{"formula": "CuAgZnSnS4", "sg": "P21", "xc": "PBEsol", "energy of mixing from Cu2ZnSnS4 and Ag2ZnSnS4 in the Pmc21 structure [meV/atom]": 0.471}